Computed values

crystal  space group  method  resistivity times mean free path along worst axis [×10⁻¹⁶ Ω m²]
Tl2FeTiO6  R3  r2SCAN+U  108
CaLaZnSi3 (calcium lanthanum zinc silicide)  Fmmm  DFT-r2SCAN  34.7
TiTeSe  P2_1/m  r2SCAN+rVV10  189
Zr3N2S  P63/mmc  DFT-r2SCAN  24.6
Ti4InSb (titanium indium antimonide)  C2/m  DFT-r2SCAN  29.4
ZrPtCu  I4mm  DFT-r2SCAN  16.6
intermetallic Ca2Pd5Sn  I4mm  DFT-r2SCAN  118
intermetallic Ta2Ru3Ga  Cmmm  DFT-r2SCAN  58.2
intermetallic Mg7Ag12Ga  R3m  DFT-r2SCAN  15.7
intermetallic CrMn5Ru2  C2  DFT-r2SCAN  28.4
Sr2La3Si7 (strontium lanthanum silicide)  P-62m  DFT-r2SCAN  134
La2Pd3AgSi4 (lanthanum palladium silver silicide)  P-4m2  DFT-r2SCAN  23.5